DFT-PBEsol run on HfGeO4 [I41/a], (001) surface, 10.5 Å film finished: surface energy σ = 1.18 J/m²
DFT-r2SCAN run on Hf3Sb2S3 [P-62m], (10-10) surface, 12.5 Å film (remark: doubtful: it includes the strain energy of another functional's geometry) finished: surface energy σ = 1.12 J/m²
DFT (LDA) run on (001)-oriented Al12Mo surface [Im-3], 3.8 Å thick layer (remark: doubtful: it includes the strain energy of another functional's geometry) finished: surface energy σ = 1.43 J/m²
SevenNet-l3i5 (machine-learned potential) run on (001)-oriented Cu6Ni surface [C2/m], 7.6 Å thick layer finished: surface energy σ = 1.58 J/m²
DFT-r2SCAN run on Ru4Co3 [R-3m], (11-20) surface, 6.5 Å film (remark: doubtful: it includes the strain energy of another functional's geometry) finished: surface energy σ = 2.60 J/m²
DFT-PBE run on ZnPb [Pm-3m], (110) surface, 10.4 Å film finished: surface energy σ = 0.30 J/m²
DFT-PBE run on (11-20)-oriented InZnNiSb surface [P3m1], 4.2 Å thick layer finished: surface energy σ = 0.70 J/m²
MACE-MPA-0 (machine-learned potential) run on (11-20)-oriented VTaN2 surface [P-6m2], 5.7 Å thick layer finished: surface energy σ = 1.86 J/m²
PBE+D3(BJ) run on (11-20)-oriented In2PSb surface [R3m], 6.6 Å thick layer (remark: doubtful: it includes the strain energy of another functional's geometry) finished: surface energy σ = 0.60 J/m²
DFT-PBEsol run on CuAl3 [Pm-3m], (111) surface, 9.1 Å film (remark: doubtful: it includes the strain energy of another functional's geometry) finished: surface energy σ = 0.92 J/m²
DFT-r2SCAN run on Nb [Im-3m], (111) surface, 8.5 Å film (remark: doubtful: it includes the strain energy of another functional's geometry) finished: surface energy σ = 2.54 J/m² [measured: Nb (Im-3m): mean surface energy 2.1 J/m² (high temperature, near melting point)]
PET-OMat-S (machine-learned potential) run on PdNi2 [P-3m1], (11-20) surface, 5.3 Å film finished: surface energy σ = 1.90 J/m²